zirconium(IV) telluride (No. 164), isolated sheet, number of layers: 3 by PBE+D3(BJ) → average nearest-neighbor distance 2.890 Å, thickness t measured between outermost atomic centres 16.84 Å, average spacing between neighboring layers 6.584 Å
VMoN2 (No. 187), (11-20) surface, 7.1 Å thin film by DFT (PBE) → average nearest-neighbor distance 2.035 Å, geometric slab thickness excluding atomic radii 5.457 Å, min. internuclear distance 1.940 Å
Sn3Te2 (P21/m), (010) surface, 8.1 Å film by DFT (PBE) → average nearest-neighbor distance 2.912 Å, geometric slab thickness excluding atomic radii 6.271 Å, min. internuclear distance 2.858 Å
RhGe (Pnma), (001) surface, 13.0 Å film by DFT (PBE) → average nearest-neighbor distance 2.473 Å, geometric slab thickness excluding atomic radii 11.72 Å, min. internuclear distance 2.453 Å
germanium(II) telluride (No. 62), (100) surface, 6.0 Å thin film by DFT (PBE) → average nearest-neighbor distance 2.732 Å, geometric slab thickness excluding atomic radii 3.065 Å, min. internuclear distance 2.732 Å
palladium monosilicide (No. 129), (101) surface, 11.3 Å thin film by DFT (PBE) → average nearest-neighbor distance 2.453 Å, geometric slab thickness excluding atomic radii 10.30 Å, min. internuclear distance 2.417 Å
orthorhombic nickel monogermanide (No. 62), (100) surface, 10.8 Å thin film by DFT (PBE) → average nearest-neighbor distance 2.376 Å, geometric slab thickness excluding atomic radii 10.07 Å, min. internuclear distance 2.338 Å
Pd2As (P-62m), (10-10) surface, 11.6 Å film by DFT (r2SCAN) → average nearest-neighbor distance 2.479 Å, geometric slab thickness excluding atomic radii 9.725 Å, min. internuclear distance 2.404 Å
elemental antimony, (11-20) slab, ≈11 Å thick, Sb → As substitution at the outermost Sb sites by DFT (PBE) → average nearest-neighbor distance 2.629 Å, thickness t measured between outermost atomic centres 7.934 Å, distance from a substituted site to the nearest host atom in the film 2.830 Å
Zr3Si2, (100) slab, ≈11 Å thick, Si → As substitution at the outermost Si sites by DFT (PBE) → average nearest-neighbor distance 2.677 Å, thickness t measured between outermost atomic centres 9.224 Å, distance from a substituted site to the nearest host atom in the film 2.610 Å
MgZnO2 (R-3m), (10-10) surface, 4.3 Å film by DFT (PBEsol) → average nearest-neighbor distance 1.893 Å, geometric slab thickness excluding atomic radii 4.453 Å, min. internuclear distance 1.761 Å
HfSi4C5 (I-4), (100) surface, 10.6 Å film by DFT (r2SCAN) → average nearest-neighbor distance 1.871 Å, geometric slab thickness excluding atomic radii 9.660 Å, min. internuclear distance 1.768 Å
HfSiS (P4/nmm), (100) surface, 5.3 Å film by DFT (PBEsol) → average nearest-neighbor distance 2.536 Å, geometric slab thickness excluding atomic radii 3.569 Å, min. internuclear distance 2.490 Å
InGaAlAs3, (010) slab, t_film ≈ 10 Å, surface ∥ parent {100}_tet, Sb replacing the outermost As by DFT (PBE) → average nearest-neighbor distance 2.539 Å, thickness t measured between outermost atomic centres 9.487 Å, distance from a substituted site to the nearest host atom in the film 2.615 Å
NaMoSO (No. 160), (11-20) surface, 4.6 Å thin film by DFT (PBEsol) → average nearest-neighbor distance 2.147 Å, geometric slab thickness excluding atomic radii 4.354 Å, min. internuclear distance 1.912 Å
PtAu (No. 187), (11-20) surface, 7.0 Å thin film by DFT (r2SCAN) → average nearest-neighbor distance 2.664 Å, geometric slab thickness excluding atomic radii 5.718 Å, min. internuclear distance 2.564 Å
HfNiGe2 (Pmn21), (100) surface, 7.8 Å film by DFT (PBEsol) → average nearest-neighbor distance 2.467 Å, geometric slab thickness excluding atomic radii 6.170 Å, min. internuclear distance 2.307 Å
HfNbN2 (C2/m), (010) surface, 4.6 Å film by DFT (PBE) → average nearest-neighbor distance 2.065 Å, geometric slab thickness excluding atomic radii 3.019 Å, min. internuclear distance 1.994 Å
Cu2InAlSe4 (P-3m1), (11-20) surface, 9.9 Å film by DFT (PBE) → average nearest-neighbor distance 2.411 Å, geometric slab thickness excluding atomic radii 8.424 Å, min. internuclear distance 2.309 Å
PtPdCu2 (No. 12), (010) surface, 5.5 Å thin film by DFT (PBE) → average nearest-neighbor distance 2.581 Å, geometric slab thickness excluding atomic radii 4.166 Å, min. internuclear distance 2.550 Å
tungsten mononitride (No. 186), (10-10) surface, 7.5 Å thin film by DFT (r2SCAN) (remark: doubtful: the cells may differ in a second way, such as a distortion that only some of them made, so their differences needn't come from the stated change) → average nearest-neighbor distance 1.977 Å, geometric slab thickness excluding atomic radii 5.933 Å, min. internuclear distance 1.925 Å
LaLuN2 (No. 123), (110) surface, 5.0 Å thin film by DFT (LDA) → average nearest-neighbor distance 2.246 Å, geometric slab thickness excluding atomic radii 2.731 Å, min. internuclear distance 2.081 Å
FeB-type TiSi (Pnma), (100) surface, 6.5 Å film by DFT (PBEsol) → average nearest-neighbor distance 2.428 Å, geometric slab thickness excluding atomic radii 4.800 Å, min. internuclear distance 2.364 Å
La3Mg (No. 221), (111) surface, 11.6 Å thin film by DFT (PBEsol) → average nearest-neighbor distance 3.433 Å, geometric slab thickness excluding atomic radii 8.652 Å, min. internuclear distance 3.427 Å
wurtzite CuCl (P63mc), (11-20) surface, 5.7 Å film by DFT (PBE) → average nearest-neighbor distance 2.241 Å, geometric slab thickness excluding atomic radii 4.382 Å, min. internuclear distance 2.224 Å
Ta2Co (I4/mcm), (101) surface, 9.7 Å film by DFT (PBE) → average nearest-neighbor distance 2.520 Å, geometric slab thickness excluding atomic radii 8.086 Å, min. internuclear distance 2.420 Å
2H-CuGaO2 (P63/mmc), (11-20) surface, 7.6 Å film by DFT (PBE) → average nearest-neighbor distance 1.880 Å, geometric slab thickness excluding atomic radii 6.151 Å, min. internuclear distance 1.850 Å
CaHfO2F2 (R3m), (11-20) surface, 7.4 Å film by DFT (PBE) → average nearest-neighbor distance 2.091 Å, geometric slab thickness excluding atomic radii 6.570 Å, min. internuclear distance 1.960 Å
CsKSiF6 (No. 216), (110) surface, 12.1 Å thin film by DFT (PBEsol) → average nearest-neighbor distance 1.958 Å, geometric slab thickness excluding atomic radii 11.39 Å, min. internuclear distance 1.691 Å
yttrium orthoniobate (No. 4), (001) surface, 5.3 Å thin film by DFT (PBEsol) → average nearest-neighbor distance 2.012 Å, geometric slab thickness excluding atomic radii 4.285 Å, min. internuclear distance 1.939 Å
Ga4PAs3 (No. 160), (11-20) surface, 8.0 Å thin film by DFT (PBE) → average nearest-neighbor distance 2.428 Å, geometric slab thickness excluding atomic radii 6.652 Å, min. internuclear distance 2.348 Å
BaScO2I (No. 63), (100) surface, 6.0 Å thin film by DFT (PBEsol) → average nearest-neighbor distance 2.346 Å, geometric slab thickness excluding atomic radii 6.494 Å, min. internuclear distance 1.871 Å